formula & symmetry & method & result \\
\hline
RaMn(AsO4)2 & C2/m & r2SCAN+U & hole effective mass along the b axis 3.6 mₑ; hole effective mass at 4 degrees from the crystallographic a direction 5.9 mₑ; hole effective mass at 4° from the normal to the ab plane 49 mₑ \\
Os$_{3}$Tb$_{2}$Si$_{5}$ & P4/mnc & r²SCAN & ΔE$_{f}$ -0.79 eV/atom \\